DFT results

Task: estimate the PBEsol ΔSCF on r²SCAN+rVV10 geometries result for an O atom (bonded to C and Al, and to Ru of the surface) of intact adsorbed AlMe2(OiPr) on Ru(0001) with a quarter monolayer of atomic oxygen adsorbed at hcp hollows in a (2×2) arrangement (adsorbed at a surface density of 0.99 × 10¹⁴ per cm²) (remark: its lab check passed, but had no case like this).
Answer: core-level O 1s binding energy (from the Fermi level, calibrated to one measured line) 530.87 eV

Task: estimate the r²SCAN ΔSCF on r²SCAN+rVV10 geometries result for an O atom (in C6H20HfLaN3O2; bonded to 2 H and La; donating an H bond to O) of the adsorbed product of the step La-O-H* + Hf(NMe2)4 → La-O-Hf(NMe2)3* + HNMe2 (earlier: LaCp3 binds at O-H and loses Cp as CpH, then H2O replaces the grafted group's Cp with OH, releasing CpH (twice)) on α-cristobalite SiO2(101) with 4.9 single silanols per nm² (coverage 0.61 per nm²) (remark: its lab check passed, but had no case like this; the product may have lower forms; less sure, as electrons probably drifted into a level that the hole pulls down).
Answer: core-level O 1s binding energy (from the vacuum level of the adsorbate-free surface, calibrated to one measured line) 539.53 eV, core-level O 1s binding-energy shift (relative to the substrate's own line) 1.56 eV and final-state (screening) part of the O 1s shift (relative to the substrate's own line) 0.79 eV

Q: What does r²SCAN ΔSCF on r²SCAN+rVV10 geometries give for an O atom (in OS; bonded to S, and to Si of the surface) of reacted SOCl2 (split into OS (on Si) and 2 × Cl (on Si)) on bare Si(100) slab with p(2×2) dimer buckling (adsorbed at a surface density of 0.85 × 10¹⁴ per cm²) (remark: its lab check passed, but had no case like this; other products may be lower)?
A: The core-level O 1s binding energy (from the vacuum level of the adsorbate-free surface, calibrated to one measured line) is 536.35 eV.

Task: estimate the PBEsol ΔSCF on r²SCAN+rVV10 geometries result for a surface O atom (bonded to H and 2 Hf; donating an H bond to O; 0.9 Å below the surface's top heavy atom; one of 4 alike) of amine-functionalized monoclinic HfO₂(001) bearing 3.8 bridging NH₂ and 3.8 bridging OH groups per square nanometer (remark: its lab check passed, but had no case like this; the surface is metastable, as it has a lower form).
Answer: core-level O 1s binding energy (from the vacuum level, calibrated to one measured line) 535.74 eV and core-level O 1s binding-energy shift (relative to the substrate's own line) 0.93 eV

Q: What does r²SCAN ΔSCF give for an O atom (bonded to 2 Si at 1.66 to 1.68 Å and 1 Ti at 2.41 Å; 2.3 Å into the amorphous SiO2 from the electrode's outer plane) in a stack of TiN(001)/a-HfO₂/a-SiO₂/TiN(001) with 1.7 nm⁻² of excess O (remark: atoms' shifts narrowly missed their lab check; one small model of the interface; the oxide's binding energies are probably too high)?
A: The core-level O 1s binding energy (from the Fermi level, calibrated to one measured line) is 533.08 eV.

Task: estimate the r²SCAN ΔSCF on r²SCAN+rVV10 geometries result for an O atom (bonded to 2 H, and to Al of the surface) of intact adsorbed H2O on Al₂O₃(0001) (α phase, clean surface) (adsorbed at a surface density of 0.73 × 10¹⁴ per cm²).
Answer: core-level O 1s binding energy (from the vacuum level of the adsorbate-free surface, calibrated to one measured line) 541.04 eV, core-level O 1s binding-energy shift (relative to the substrate's own line) 5.70 eV, initial-state part of the O 1s shift (relative to the substrate's own line) 3.88 eV and final-state (screening) part of the O 1s shift (relative to the substrate's own line) 1.82 eV

Task: estimate the RPBE ΔSCF on r²SCAN+rVV10 geometries result for an O atom (in O3Ru; bonded to Ru, and to Ir of the surface; one of 2 alike) of reacted RuO4 (split into O3Ru (on Ir) and O (on Ir)) on clean Ir(111) (adsorbed at a surface density of 0.98 × 10¹⁴ per cm²) (remark: its lab check passed, but had no case like this; other products may be lower).
Answer: core-level O 1s binding energy (from the Fermi level, calibrated to one measured line) 529.79 eV